Q: What does HSE06 give for monoclinic Sn₃Ge₃SeS₃Te₂ (No. 8) (remark: doubtful: it includes the strain energy of another functional's geometry)?
A: The energy relative to the composition-weighted average of Sn₃Ge₃Se₄Te₂ and Sn₃Ge₃S₄Te₂ in their Cm forms is 7.255 meV/atom.